Relaxed structures from a DFT study of the aqueous cleavage of the Ge-Ge bond of GeH(OH)2-GeH3 (a cluster model of germanium) by F⁻ with NH4⁺; 3 further explicit waters, its parts already together

They can include metastable forms and fragments. Learned potentials proposed many of the starting structures.

The reactants' complex (1 F, 2 Ge, 16 H, 1 N and 5 O atoms, singlet), relaxed in B3LYP-D4 in a continuum of water:
25
pbc="F F F"
O 0.23 1.481 -1.206
Ge 1.403 1.364 0.18
O 1.609 -0.401 0.57
Ge 0.525 2.55 2.123
F -2.255 -1.279 -0.27
N -0.426 -1.132 -2.183
O -0.627 -1.42 1.725
O -2.33 1.319 -0.236
O 2.067 -2.284 -1.321
H -0.703 1.515 -0.867
H 2.756 1.757 -0.429
H 0.812 -0.776 1.031
H -0.848 1.959 2.488
H 1.493 2.382 3.307
H 0.37 4.044 1.787
H -0.117 -0.146 -2.066
H -0.772 -1.291 -3.133
H -1.19 -1.298 -1.469
H 0.392 -1.742 -1.99
H -1.286 -1.418 0.969
H -0.523 -2.351 1.972
H -2.284 1.594 0.692
H -2.361 0.32 -0.209
H 1.986 -1.608 -0.598
H 2.079 -3.14 -0.866

The products' complex (1 F, 2 Ge, 16 H, 1 N and 5 O atoms, singlet), relaxed in B3LYP-D4 in a continuum of water:
25
pbc="F F F"
O -0.184 1.07 1.92
Ge -1.714 0.302 1.274
O -1.674 -0.175 -0.485
Ge 0.477 2.505 -2.192
F -2.242 2.07 0.685
N 0.844 -1.243 -1.137
O 2.193 0.32 0.805
O -1.078 -1.433 1.698
O 0.067 -3.497 0.426
H 1.176 -1.25 -2.105
H -2.98 0.24 2.137
H -1.909 0.6 -1.021
H 0.894 3.757 -2.986
H 1.336 1.311 -2.642
H -1.006 2.201 -2.466
H 0.757 -2.206 -0.759
H -0.101 -0.8 -1.067
H -1.179 -1.603 2.646
H 1.489 -0.698 -0.524
H 1.349 0.584 1.254
H 2.674 -0.205 1.462
H -0.244 2.031 1.796
H 0.739 -3.868 1.018
H 0.684 2.755 -0.691
H -0.368 -2.769 0.951

An intermediate (1 F, 2 Ge, 16 H, 1 N and 5 O atoms, singlet), relaxed in B3LYP-D4 in a continuum of water:
25
pbc="F F F"
O -1.214 -1.212 1.108
Ge -0.254 -0.6 2.478
O 1.275 0.131 1.953
Ge -2.681 1.372 -0.345
F 0.196 -2.134 3.256
N 0.506 0.532 -2.173
O 0.319 -2.033 -0.991
O 2.668 -1.396 0.241
O 0.866 2.177 0.082
H -1.756 -0.471 0.682
H -0.966 0.288 3.482
H 1.816 -0.458 1.352
H -4.118 2.069 -0.345
H -1.891 2.716 0.051
H -2.433 1.552 -1.917
H 0.701 1.162 -1.355
H 1.257 0.609 -2.866
H -0.383 0.816 -2.602
H 0.427 -0.454 -1.839
H -0.302 -1.85 -0.241
H 0.019 -2.855 -1.407
H 1.905 -1.776 -0.258
H 3.099 -2.153 0.667
H 1.012 1.517 0.797
H -0.065 2.451 0.188

An intermediate (1 F, 2 Ge, 16 H, 1 N and 5 O atoms, singlet), relaxed in B3LYP-D4 in a continuum of water:
25
pbc="F F F"
O -0.793 -1.754 -0.144
Ge -1.765 -0.388 0.628
O -2.469 0.149 -1.077
Ge -0.7 1.743 1.122
F -0.866 -1.063 2.399
N -0.454 1.029 -2.687
O 3.016 -0.06 0.45
O 1.731 -1.209 2.577
O 1.332 -0.837 -1.619
H -0.386 -2.266 0.572
H -3.088 -0.881 1.243
H -3.015 -0.546 -1.476
H -0.856 2.743 -0.043
H 0.798 1.55 1.41
H -1.359 2.353 2.377
H -0.612 0.908 -3.692
H -0.248 2.014 -2.495
H 0.346 0.427 -2.371
H -1.308 0.724 -2.134
H 2.55 -0.471 1.223
H 2.919 0.894 0.59
H 0.738 -1.168 2.511
H 1.942 -2.151 2.666
H 1.965 -0.523 -0.93
H 0.583 -1.219 -1.097
